Ca2Mg3Ni2 (C2/m) was studied in DFT-r2SCAN, where its Ni 3d electron count per atom (filled states) equals 9.2 and its band center ε_3d − E_F of occupied Ni states equals -1.34 eV.
Within DFT-r2SCAN, BaPdGaAl (R3m) is found to have a Ba 5p electron count per atom (filled states) of 5.9, a band center ε_5p − E_F of occupied Ba states of -13.94 eV, a Pd 4d electron count per atom (filled states) of 9.3, a band center ε_4d − E_F of occupied Pd states of -3.46 eV, a Ga 4s electron count per atom (filled states) of 1.2 and a band center ε_4s − E_F of occupied Ga states of -6.35 eV.
Within DFT-r2SCAN, PdCu2Zn2 (Immm) is found to have a Pd 4d electron count per atom (filled states) of 9.5, a band center ε_4d − E_F of occupied Pd states of -3.11 eV, a Cu 3d electron count per atom (filled states) of 9.8, a band center ε_3d − E_F of occupied Cu states of -3.07 eV, a Zn 3d electron count per atom (filled states) of 10 and a band center ε_3d − E_F of occupied Zn states of -7.60 eV.
Within r2SCAN+rVV10, AuSb4 (P2_1/c) is found to have an Au 5d electron count per atom (filled states) of 9.6, a band center ε_5d − E_F of occupied Au states of -5.19 eV, a Sb 5s electron count per atom (filled states) of 1.8, a band center ε_5s − E_F of occupied Sb states of -9.46 eV, a Sb 5p electron count per atom (filled states) of 3.2 and a band center ε_5p − E_F of occupied Sb states of -3.44 eV.
SrCu2Al9 (I41/amd) was studied in DFT-r2SCAN, where its Cu 3d electron count per atom (filled states) equals 9.7, its band center ε_3d − E_F of occupied Cu states equals -4.27 eV, its Al 3p electron count per atom (filled states) equals 2.3 and its band center ε_3p − E_F of occupied Al states equals -4.18 eV.
Ba2ScZrSe6 (Fm-3m) was studied in r2SCAN+rVV10, where its Ba 5p electron count per atom (filled states) equals 6.0, its band center ε_5p − E_F of occupied Ba states equals -13.20 eV, its Sc 3d electron count per atom (filled states) equals 1.8, its Zr 4d electron count per atom (filled states) equals 2.8, its Se 4p electron count per atom (filled states) equals 4.9 and its band center ε_4p − E_F of occupied Se states equals -2.08 eV.
Within DFT-r2SCAN, LaRhPdSnSb (P4/nmm) is found to have a Sb 5s electron count per atom (filled states) of 1.5, a band center ε_5s − E_F of occupied Sb states of -9.96 eV, a Sb 5p electron count per atom (filled states) of 3.4 and a band center ε_5p − E_F of occupied Sb states of -3.35 eV.
Within DFT-r2SCAN, Li2AgRuF8 (Cmmm) is found to have an Ag 4d electron count per atom (filled states) of 9.4, a normalized first moment of the occupied Ag 4d projected density of states about the VBM of -2.48 eV, a Ru 4d electron count per atom (filled states) of 5.5, a normalized first moment of the occupied Ru 4d projected density of states about the VBM of -4.38 eV, a F 2p electron count per atom (filled states) of 5.6 and a normalized first moment of the occupied F 2p projected density of states about the VBM of -4.43 eV.
Within DFT-r2SCAN, NdPdZn (P-62m) is found to have a Nd 5d electron count per atom (filled states) of 2.4, a band center ε_5d − E_F of occupied Nd states of -2.27 eV, a Pd 4d electron count per atom (filled states) of 9.4, a band center ε_4d − E_F of occupied Pd states of -3.44 eV, a Zn 3d electron count per atom (filled states) of 10 and a band center ε_3d − E_F of occupied Zn states of -7.25 eV.
Au3Sn2Sb (C2/c) was studied in DFT-r2SCAN, where its Sb 5s electron count per atom (filled states) equals 1.8, its band center ε_5s − E_F of occupied Sb states equals -9.29 eV, its Sb 5p electron count per atom (filled states) equals 3.4 and its band center ε_5p − E_F of occupied Sb states equals -3.48 eV.
Within r2SCAN+U+rVV10, MnAu2Br6 (C2/c) is found to have a Mn 3d electron count per atom (filled states) of 5.2, a band center ε_3d − E_F of occupied Mn states of -4.00 eV, an Au 5d electron count per atom (filled states) of 9.5, a band center ε_5d − E_F of occupied Au states of -4.02 eV, a Br 4p electron count per atom (filled states) of 5.4 and a band center ε_4p − E_F of occupied Br states of -2.67 eV.
Within DFT-r2SCAN, Sc6TiRh5 (Cmmm) is found to have a Sc 3d electron count per atom (filled states) of 1.8, a band center ε_3d − E_F of occupied Sc states of -2.16 eV, a Ti 3d electron count per atom (filled states) of 3.0, a band center ε_3d − E_F of occupied Ti states of -0.96 eV, a Rh 4d electron count per atom (filled states) of 8.4 and a band center ε_4d − E_F of occupied Rh states of -2.70 eV.
Er2Ru3Si5 (Ibam) was studied in DFT-r2SCAN, where its Er 5d electron count per atom (filled states) equals 2.2, its band center ε_5d − E_F of occupied Er states equals -3.07 eV, its Ru 4d electron count per atom (filled states) equals 7.5, its band center ε_4d − E_F of occupied Ru states equals -2.89 eV, its Si 3p electron count per atom (filled states) equals 2.7 and its band center ε_3p − E_F of occupied Si states equals -4.03 eV.
Within DFT-r2SCAN, Gd2Pd6Si (R-3m) is found to have a Si 3p electron count per atom (filled states) of 2.8 and a band center ε_3p − E_F of occupied Si states of -4.27 eV.
Within DFT-r2SCAN, Au3In2Ga (C2/c) is found to have an Au 5d electron count per atom (filled states) of 9.6, a band center ε_5d − E_F of occupied Au states of -4.85 eV, an In 5s electron count per atom (filled states) of 1.4, a band center ε_5s − E_F of occupied In states of -5.11 eV, an In 5p electron count per atom (filled states) of 1.8 and a band center ε_5p − E_F of occupied In states of -3.79 eV.
LaPdSi3 (P2/m) was studied in DFT-r2SCAN, where its Si 3p electron count per atom (filled states) equals 2.8 and its band center ε_3p − E_F of occupied Si states equals -3.34 eV.
Y2VPt3Si4 (P-4m2) was studied in DFT-r2SCAN, where its Y 4d electron count per atom (filled states) equals 2.1, its band center ε_4d − E_F of occupied Y states equals -2.82 eV, its V 3d electron count per atom (filled states) equals 3.9, its band center ε_3d − E_F of occupied V states equals -1.57 eV, its Pt 5d electron count per atom (filled states) equals 8.9 and its band center ε_5d − E_F of occupied Pt states equals -4.60 eV.
Pt8SiB2 (C2/m) was studied in DFT-r2SCAN, where its Pt 5d electron count per atom (filled states) equals 8.9, its band center ε_5d − E_F of occupied Pt states equals -3.72 eV, its Si 3p electron count per atom (filled states) equals 2.7, its band center ε_3p − E_F of occupied Si states equals -5.50 eV, its B 2p electron count per atom (filled states) equals 2.5 and its band center ε_2p − E_F of occupied B states equals -5.67 eV.
MnCo2CuN (P4/mmm) was studied in DFT-r2SCAN, where its Mn 3d electron count per atom (filled states) equals 5.6, its band center ε_3d − E_F of occupied Mn states equals -2.90 eV, its Co 3d electron count per atom (filled states) equals 7.7, its band center ε_3d − E_F of occupied Co states equals -2.45 eV, its Cu 3d electron count per atom (filled states) equals 9.7 and its band center ε_3d − E_F of occupied Cu states equals -2.97 eV.
Cu2MnGeTe2S2 (C2) was studied in DFT-r2SCAN, where its Cu 3d electron count per atom (filled states) equals 9.8, its normalized first moment of the occupied Cu 3d projected density of states about the VBM equals -2.09 eV, its Mn 3d electron count per atom (filled states) equals 5.3, its normalized first moment of the occupied Mn 3d projected density of states about the VBM equals -3.42 eV, its Ge 4s electron count per atom (filled states) equals 1.4 and its normalized first moment of the occupied Ge 4s projected density of states about the VBM equals -9.94 eV.
Np2Co2In (P4/mbm) was studied in DFT-r2SCAN, where its In 5s electron count per atom (filled states) equals 1.0, its band center ε_5s − E_F of occupied In states equals -5.77 eV, its In 5p electron count per atom (filled states) equals 1.9 and its band center ε_5p − E_F of occupied In states equals -2.34 eV.
Within DFT-r2SCAN, Fe2Rh5Ge (Pbam) is found to have a Fe 3d electron count per atom (filled states) of 6.4, a band center ε_3d − E_F of occupied Fe states of -3.79 eV, a Rh 4d electron count per atom (filled states) of 8.4, a band center ε_4d − E_F of occupied Rh states of -2.76 eV, a Ge 4s electron count per atom (filled states) of 1.3 and a band center ε_4s − E_F of occupied Ge states of -9.91 eV.
Within DFT-r2SCAN, Nb6Mo5Ge (Immm) is found to have a Nb 4d electron count per atom (filled states) of 4.2, a band center ε_4d − E_F of occupied Nb states of -2.29 eV, a Mo 4d electron count per atom (filled states) of 5.3, a band center ε_4d − E_F of occupied Mo states of -2.15 eV, a Ge 4s electron count per atom (filled states) of 1.3 and a band center ε_4s − E_F of occupied Ge states of -9.52 eV.
Sc6Zn5Sn (Cmmm) was studied in DFT-r2SCAN, where its Sn 5p electron count per atom (filled states) equals 3.6 and its band center ε_5p − E_F of occupied Sn states equals -2.79 eV.
Within DFT-r2SCAN, CaMn5P3 (Cmcm) is found to have a Mn 3d electron count per atom (filled states) of 5.8, a band center ε_3d − E_F of occupied Mn states of -2.85 eV, a P 3p electron count per atom (filled states) of 4.2 and a band center ε_3p − E_F of occupied P states of -4.53 eV.
Within r2SCAN+rVV10, PrAgSb2 (P4/nmm) is found to have a Sb 5p electron count per atom (filled states) of 3.6 and a band center ε_5p − E_F of occupied Sb states of -2.63 eV.
C12H10O2PbS2 (P2_1/c) was studied in r2SCAN+rVV10, where its C 2p electron count per atom (filled states) equals 2.8, its normalized first moment of the occupied C 2p projected density of states about the VBM equals -5.52 eV, its O 2p electron count per atom (filled states) equals 4.6, its normalized first moment of the occupied O 2p projected density of states about the VBM equals -6.09 eV, its S 3p electron count per atom (filled states) equals 4.3 and its normalized first moment of the occupied S 3p projected density of states about the VBM equals -2.66 eV.
Within DFT-r2SCAN, Ca5PdPt4 (P4/mmm) is found to have a Pd 4d electron count per atom (filled states) of 9.7, a band center ε_4d − E_F of occupied Pd states of -2.56 eV, a Pt 5d electron count per atom (filled states) of 9.5 and a band center ε_5d − E_F of occupied Pt states of -2.49 eV.
Within r2SCAN+rVV10, Rb2LiUS4 (P2/m) is found to have a Rb 4p electron count per atom (filled states) of 6.0, a normalized first moment of the occupied Rb 4p projected density of states about the VBM of -10.71 eV, a U 6d electron count per atom (filled states) of 2.6, a U 5f electron count per atom (filled states) of 2.8, a normalized first moment of the occupied U 5f projected density of states about the VBM of -0.80 eV and a S 3p electron count per atom (filled states) of 4.7.
Within DFT-r2SCAN, BaBeTh2N4 (Cmcm) is found to have a Ba 5p electron count per atom (filled states) of 5.9, a normalized first moment of the occupied Ba 5p projected density of states about the VBM of -12.19 eV, a Th 6d electron count per atom (filled states) of 1.8, a normalized first moment of the occupied Th 6d projected density of states about the VBM of -2.33 eV, a Th 5f electron count per atom (filled states) of 0.7 and a normalized first moment of the occupied Th 5f projected density of states about the VBM of -1.30 eV.
Within r2SCAN+rVV10, RbBaNpS4 (I4mm) is found to have a Rb 4p electron count per atom (filled states) of 6.0, a normalized first moment of the occupied Rb 4p projected density of states about the VBM of -10.23 eV, a Ba 5p electron count per atom (filled states) of 6.0, a normalized first moment of the occupied Ba 5p projected density of states about the VBM of -12.87 eV, a Np 6d electron count per atom (filled states) of 2.7 and a Np 5f electron count per atom (filled states) of 3.9.
Within r2SCAN+rVV10, NaTlGaI3 (P2_1/m) is found to have an I 5p electron count per atom (filled states) of 5.3 and a normalized first moment of the occupied I 5p projected density of states about the VBM of -2.31 eV.